Calculated properties

formula	system	theory	remark	mean bond length ⟨r⟩ of the stretching bonds [Å]
SiO<sub>2</sub>(101) (α-cristobalite, 4.9 single silanols/nm²)	band of the Si-C stretch of CH2 bonded to C and Si (mixed with the symmetric Si-O stretch of O bonded to two Si; skeletal bend at Si bonded to C, two Cl and O; one mode per cell) at the reacting site after the step O-H* + Si(nPr)Cl3 → O-Si(nPr)Cl2* + HCl, 1.6 nm² cell	PBEsol	the product may have lower forms	1.846